Computed values

Compound & Space group & System & Theory & PBEsol band gap [eV] & measured \\
\hline
GeHf2N & P6_3/mmc, no. 194 & compare: mixture & PBEsol & 0.00 & - \\
hcp iron & - & compare: elements & PBEsol & 0.00 & Fe (Im-3m): band gap = 0 eV (a metal, no gap) \\
BaIn2Sb4 & Pnma & compare: mixture & PBEsol & 0.17 & band gap = 0.1 eV (approximate) \\
N4Ta2Y & Cmcm, no. 63 & compare: mixture & PBEsol & 0.00 & - \\
InNi2Sc2 & P4/mbm, no. 127 & compare: mixture & PBEsol & 0.00 & - \\
Ge2Li3Ni4 & P-3m1, no. 164 & compare: mixture & PBEsol & 0.00 & - \\
AlC2Zr3 MAX phase & P6_3/mmc, no. 194 & compare: mixture & PBEsol & 0.00 & - \\
CTiV3 & Pnma, no. 62 & compare: elements & PBEsol & 0.00 & - \\